Formula & Method & Remark & Result \\
\hline
InₓAl₁₋ₓP (x = 0.625)/In₀.₃₁₂₅Ga₀.₆₈₇₅As₀.₉₃₇₅P₀.₀₆₂₅ interface, strained to In₀.₆₂₅Al₀.₃₇₅P (001) & HSE06 with spin–orbit coupling & - & barrier height for holes going from In₀.₆₂₅Al₀.₃₇₅P to In₀.₃₁₂₅Ga₀.₆₈₇₅As₀.₉₃₇₅P₀.₀₆₂₅ -0.687 eV; theoretical bandgap of In₀.₃₁₂₅Ga₀.₆₈₇₅As₀.₉₃₇₅P₀.₀₆₂₅ 0.899 eV \\
Ge/Al₀.₁₈₇₅Ga₀.₈₁₂₅As₀.₁₈₇₅P₀.₃₇₅Sb₀.₄₃₇₅ interface, strained to GaAs (110) & HSE06 with spin–orbit coupling & - & barrier height for holes going from Ge to Al₀.₁₈₇₅Ga₀.₈₁₂₅As₀.₁₈₇₅P₀.₃₇₅Sb₀.₄₃₇₅ 0.280 eV; theoretical bandgap of Ge 0.711 eV \\
β-Al0.25In0.25Ga1.5O3/β-Al0.5In0.5GaO3 on β-In0.25Ga1.75O3(010) & a dielectric-dependent hybrid with spin–orbit coupling & this method failed a lab check: barrier for holes & barrier height for holes going from β-Al₀.₂₅In₀.₂₅Ga₁.₅O₃ to β-Al₀.₅In₀.₅GaO₃ -0.166 eV \\
In0.1875Al0.1875Ga0.625As/Cd0.3125Mg0.6875S on AlAs(110) & HSE06 with spin–orbit coupling & - & barrier height for holes going from In₀.₁₈₇₅Al₀.₁₈₇₅Ga₀.₆₂₅As to Cd₀.₃₁₂₅Mg₀.₆₈₇₅S 2.07 eV; theoretical bandgap of In₀.₁₈₇₅Al₀.₁₈₇₅Ga₀.₆₂₅As 1.35 eV; theoretical bandgap of Cd₀.₃₁₂₅Mg₀.₆₈₇₅S 3.50 eV \\
PbSnO₃/KNbO₃ interface, strained to Y₀.₅Bi₀.₅ScO₃ (001) & a dielectric-dependent hybrid with spin–orbit coupling & - & barrier height for holes going from PbSnO₃ to KNbO₃ 0.397 eV; theoretical bandgap of PbSnO₃ 3.19 eV; theoretical bandgap of KNbO₃ 2.91 eV \\
In0.0625Al0.9375N/AlN on GaN(0001) & HSE06 with spin–orbit coupling & this method failed a lab check: barrier for holes & barrier height for holes going from In₀.₀₆₂₅Al₀.₉₃₇₅N to AlN -0.0461 eV \\
ZnO/Mg0.0625Cd0.1875Zn0.75O on ZnO(10−10) & HSE06 with spin–orbit coupling & this method failed a lab check: barrier for holes & barrier height for holes going from ZnO to Mg₀.₀₆₂₅Cd₀.₁₈₇₅Zn₀.₇₅O 0.0136 eV \\
BaZr0.25Ti0.75O3/Ba0.5Pb0.5SnO3 on BaSnO3(001) & a dielectric-dependent hybrid with spin–orbit coupling & - & barrier height for holes going from BaZr₀.₂₅Ti₀.₇₅O₃ to Ba₀.₅Pb₀.₅SnO₃ 0.0807 eV; theoretical bandgap of BaZr₀.₂₅Ti₀.₇₅O₃ 3.28 eV; theoretical bandgap of Ba₀.₅Pb₀.₅SnO₃ 2.96 eV \\
β-AlGaO₃/β-(AlₓGa₁₋ₓ)₂O₃ (x = 0.125) interface, strained to β-AlGaO₃ (010) & a dielectric-dependent hybrid with spin–orbit coupling & this method failed a lab check: barrier for holes & barrier height for holes going from β-AlGaO₃ to β-Al₀.₂₅Ga₁.₇₅O₃ -0.0451 eV \\
β-Al0.25In0.25Ga1.5O3/β-Al0.25Ga1.75O3 on β-Al0.25In0.25Ga1.5O3(001) & a dielectric-dependent hybrid with spin–orbit coupling & this method failed a lab check: barrier for holes & barrier height for holes going from β-Al₀.₂₅In₀.₂₅Ga₁.₅O₃ to β-Al₀.₂₅Ga₁.₇₅O₃ -0.0298 eV \\
BaZrO3/PbHfO3 on BaZrO3(001) & a dielectric-dependent hybrid with spin–orbit coupling & - & barrier height for holes going from BaZrO₃ to PbHfO₃ -0.893 eV; theoretical bandgap of BaZrO₃ 5.16 eV; theoretical bandgap of PbHfO₃ 2.97 eV \\
In0.875Al0.125As/ZnTe on ZnTe(110) & HSE06 with spin–orbit coupling & - & barrier height for holes going from In₀.₈₇₅Al₀.₁₂₅As to ZnTe 0.0893 eV; theoretical bandgap of In₀.₈₇₅Al₀.₁₂₅As 0.455 eV; theoretical bandgap of ZnTe 1.99 eV \\
CaₓPb₁₋ₓSnO₃ (x = 0.5)/KTaO₃ interface, strained to SrSnO₃ (001) & a dielectric-dependent hybrid with spin–orbit coupling & - & barrier height for holes going from Ca₀.₅Pb₀.₅SnO₃ to KTaO₃ 0.619 eV; theoretical bandgap of Ca₀.₅Pb₀.₅SnO₃ 3.27 eV; theoretical bandgap of KTaO₃ 3.66 eV \\
β-(AlₓGa₁₋ₓ)₂O₃ (x = 0.625)/β-(AlₓGa₁₋ₓ)₂O₃ (x = 0.25) interface, strained to β-AlGaO₃ (010) & a dielectric-dependent hybrid with spin–orbit coupling & this method failed a lab check: barrier for holes & barrier height for holes going from β-Al₁.₂₅Ga₀.₇₅O₃ to β-Al₀.₅Ga₁.₅O₃ -0.141 eV \\
MgS0.75Te0.25/InP on InP(110) & HSE06 with spin–orbit coupling & - & barrier height for holes going from MgS₀.₇₅Te₀.₂₅ to InP -0.848 eV; theoretical bandgap of MgS₀.₇₅Te₀.₂₅ 3.03 eV; theoretical bandgap of InP 1.38 eV \\
GaSb/Cd₀.₆₂₅Mg₀.₃₇₅S₀.₁₈₇₅Se₀.₈₁₂₅ interface, strained to GaSb (110) & HSE06 with spin–orbit coupling & - & barrier height for holes going from GaSb to Cd₀.₆₂₅Mg₀.₃₇₅S₀.₁₈₇₅Se₀.₈₁₂₅ 1.83 eV; theoretical bandgap of GaSb 0.593 eV; theoretical bandgap of Cd₀.₆₂₅Mg₀.₃₇₅S₀.₁₈₇₅Se₀.₈₁₂₅ 2.03 eV \\